First-principles data

PET-OMat-S (machine-learned potential) gives the (10-10) surface of AlCoF6 (R-3, rhombohedral) (4.3 Å slab) (remark: doubtful: the cells may differ in a second way, such as a distortion that only some of them made, so their differences needn't come from the stated change) a surface energy γ of 0.34 J/m^2.
r2SCAN+rVV10 gives the (110) surface of Fr2NaFeCl6 (Fm-3m) (11.0 Å film) (remark: doubtful: it includes the strain energy of another functional's geometry) a surface energy γ of 0.32 J/m^2.
PET-OMAD-S (machine-learned potential) gives the (001) surface of Sn2In5 (C2/m, monoclinic) (22.1 Å slab) a surface energy γ of 0.47 J/m^2.
r2SCAN meta-GGA gives the (110) surface of Ag2SbTe2Se (Cmc21, orthorhombic) (12.4 Å slab) a surface energy γ of 0.21 J/m^2.
BLYP+SOC gives the (001) surface of Ni3Pt2Fe2 (I4/mmm, tetragonal) (12.4 Å slab) (remark: doubtful: it includes the strain energy of another functional's geometry) a surface energy γ of 1.88 J/m^2.
r2SCAN meta-GGA gives the (001) surface of BiIn3Se (P21/m, monoclinic) (9.6 Å slab) a surface energy γ of 0.40 J/m^2.
GGA-PBEsol predicts that the (11-20) surface of SnCuZr (P-6m2, hexagonal) (4.4 Å slab) has a surface energy γ of 1.51 J/m^2.
r2SCAN+SOC predicts that the (001) surface of Ta2WMo8 (C2/m) (20.5 Å film) (remark: doubtful: it includes the strain energy of another functional's geometry) has a surface energy γ of 3.55 J/m^2.